crystal & symmetry & functional & average volume per atom [A^3/atom] \\
\hline
Ga$_7$As$_6$Sb & R3m, rhombohedral & GFN1-xTB (tight binding) & 24.8 \\
TiNi$_6$Ge$_6$ & P6/mmm, hexagonal & MACE-MPA-0 (machine-learned potential) & 13.4 \\